Simulation summary

- wurtzite GaN (P63mc), Ga_N, net spin moment: 2 μB for charge +2, 3 μB for charge +1: r²SCAN (remark: such values missed their lab check) luminescence band width at 0 K for capture of an electron by the defect with charge +2 0.40 eV
- wurtzite BeO, H_i, net charge +1 e: r²SCAN net Bader charge of one oxygen atom located 1.0 Å from the centre of the defect -1.54 e, net Bader charge of one beryllium atom located 1.8 Å from the centre of the defect 1.71 e, average Bader charge of 3 Be atoms 2.1 Å from the defect center 1.72 e, average Bader charge of 3 O atoms 2.1 Å from the defect center -1.72 e, average Bader charge of 6 O atoms 2.8 Å from the defect center -1.72 e, net Bader charge of one beryllium atom located 2.8 Å from the centre of the defect 1.72 e
- monoclinic P21/c Hf0.5Zr0.5O2 doped with 6.25% Sn on the cation sites, 0% biaxial strain relative to the polar phase's (111) plane, lowest-energy orientation for this phase, one Hf15Zr15Sn2O64 SQS cell: PBEsol (remark: not checked against measurements; the monoclinic phase is strongly distorted) mean static relative permittivity at constant strain 25.1, clamped static ε⊥, with the long axis at approx. 55° and the twofold axis at approx. 55° to the film normal and the normal within its acute angle 21.8, average high-frequency dielectric constant ε∞ 5.10, lowest principal low-frequency permittivity at constant strain, electronic plus ionic 16.6, intermediate principal component of the static permittivity tensor (clamped) 23.7, maximum principal static dielectric constant, strain-clamped 34.9
- regular near-interface Si–Si bond in SiO2/Si0.5Ge0.5(001) (Si0.5Ge0.5 pseudomorphic to Si), 1.6 Å into the Si0.5Ge0.5 from interface 1, total charge 0, reaction: among the atoms of Si-Si + H2O, a step that breaks Si-Si and O-H and forms Si-O, Si-H and Si-O: RPBE (remark: one path at one site in one model; a more direct path may be much lower; not checked against measurements) energy of the transition state with respect to the neutral site plus free H2O 2.68 eV
- Ir (Fm-3m), off-center N on Ir's site: PBEsol + defect scattering theory (remark: may not be converged with the cell's size) residual resistivity increase per at.% of defects, dilute limit 4.77 μΩ cm per at.%
- antiferrodistortive SrTiO3, Y_Ti, net charge -1 e: r²SCAN (remark: such values missed their lab check, which had only other elements) Sr 3d ΔBE (initial state, defective minus perfect crystal, 2-atom average at 3.4 Å from the defect center) 0.12 eV, Sr 3d ΔBE (initial state, defective minus perfect crystal, 6-atom average at 3.5 Å from the defect center) 0.01 eV, Ti 2p ΔBE (initial state, defective minus perfect crystal, 3-atom average at 3.9 Å from the defect center) -0.16 eV
- all-amorphous HfO2-on-InGaZnO4 stack, O atom (bonded to 1 Ga at 1.83 Å and 2 In at 2.02 to 2.21 Å; 2.8 Å from the defect's centre; 5.1 Å into the amorphous InGaZnO4 from the interface) at an O vacancy (charge +2; 5.2 Å into the amorphous InGaZnO4 from the interface) in a stack: HSE06 (remark: one small model of the interface; includes a wider rearrangement of the stack; atoms move off their sites) O IAO charge (ground state) -0.81 e
- gas-phase reaction Hacac → CH3C(O)CHCCH2 + H2O, Hacac: acetylacetone (enol): ωB97M(2)//PBE0-D3(BJ) (remark: the same calculation in ωB97M-V missed its lab check on main-group barriers) activation enthalpy of an individual reaction step at 298 K 380.7 kJ/mol
- V_O defect in amorphous In-Ga-Zn oxide, In/Ga/Zn = 1/4/1, sample mean: HISS + transition-state theory with r2SCAN prefactors (remark: a learned potential made the glass; not checked against measurements) lg(D / cm² s⁻¹) at 100 °C, Fermi level at EC, with trapping at charge 0 -35.8, lg(D / cm² s⁻¹) at 200 °C, Fermi level at EC, with trapping at charge 0 -28.5, lg(D / cm² s⁻¹) at 300 °C, Fermi level at EC, with trapping at charge 0 -23.7, lg(D / cm² s⁻¹) at 400 °C, Fermi level at EC, with trapping at charge 0 -20.4
- amorphous Ta2O5 surface with an OH density of 4.7 nm⁻², reaction O-H* + Ru(EtCp)2 → O-Ru(EtCp)* + EtCpH (Ru(EtCp)2 = bis(ethylcyclopentadienyl)ruthenium) at a full inhibitor layer of acetylacetone (enol) (bound by Hacac + OH* → C5H7O2* + H2O; 3.1 per nm²), less one molecule per cell,, 1.27 nm² supercell, gas pressure 10 Pa: transition-state theory on optB88-vdW//r2SCAN+rVV10 (remark: not checked against measurements; a lower path may exist; one patch of a glass that a learned potential made; the slab has a lower form; with estimated vibrations) log10 of the net rate per site in s⁻¹ at 150 °C, ignoring competing reactions -15.3, log10 of the net rate per site in s⁻¹ at 250 °C, ignoring competing reactions -12.0, log10 of the net rate per site in s⁻¹ at 350 °C, ignoring competing reactions -10.5
- amorphous In-Ga-Zn oxide (In:Ga:Zn = 1:3:2), O atom (neighbours Ga at 1.82 Å (which has 4 O), Ga at 1.84 Å (4 O), Zn at 2.25 Å (5 O), Zn at 2.41 Å (5 O)), defect-free, quenched sample 2, 1 eV broadening, energy scale calibrated to ZnO's measured peak: r2SCAN with half a core hole (remark: not checked against measurements; a learned potential made the glass) O K-edge absorption cross section at the 1st of 3 peaks 1.43 Mb, O K-edge XAS peak cross-section (peak 2 of 3) 1.30 Mb, O K-edge XANES peak cross-section (peak 3 of 3) 0.51 Mb
- reaction Ni(tmeda)Cl2* → NiCl2* + tmeda* on Ni/Si-terminated NiSi(111), tmeda: tetramethylethylenediamine: r2SCAN+rVV10//rev-vdW-DF2 (remark: this method puts whole depositions too far uphill; may be bound too weakly, as this method favours another spin) ΔE of reaction with adsorbates at infinite separation -1.36 eV
- Al (Fm-3m), S_i: RPBE (remark: not checked against measurements; may not be converged with the cell's size) ΔEf relative to the most stable S site 0.91 eV
- hydrogenated a-SiC containing 42 atom % H (Si40C44H60 supercell), reaction Si-Si + H2 → Si-H + H-Si of one molecule with one Si-Si bond, single site chosen for a low-energy TS: bond length 2.4 Å, Si under attack bound to 3 C and 1 Si, departing Si bound to 3 C and 1 Si with angles of 96°, 101° and 118° to that bond: r2SCAN+rVV10 (remark: not checked against measurements; the glass is a bond-switching model) ΔE(free molecule + empty glass → pre-reaction complex) -0.11 eV
- SiHMe3 adsorbed on Si(100)-(2×1), with one F on each dimer atom, coverage 0.85 per nm², reacted: split into SiC3H9F (with F from the surface, unbound) and H (on Si), 1 Si-H bond opened: HSE06-D3//r2SCAN+rVV10 (remark: not checked against measurements; other products may be lower) reaction energy for chemisorption from the gas, with reaction at the surface (negative = exothermic) -1.07 eV
- gas-phase electron-impact dissociative ionization SnBr3I + e⁻ → I⁺ + SnBr3 + 2e⁻: B2GP-PLYP-D3(BJ)//ωB97X-D3(BJ) (remark: not checked against measurements) thermochemical onset at 0 K 12.64 eV